First-principles data

Q: What does r2SCAN give for monoclinic Cr₂CN (space group C2/m)?
A: The formation energy is -0.3 eV atom⁻¹.

Q: What does r2SCAN+rVV10 give for trigonal ZnGaCN₃ (space group P3m1)?
A: The formation energy is -0.3 eV atom⁻¹.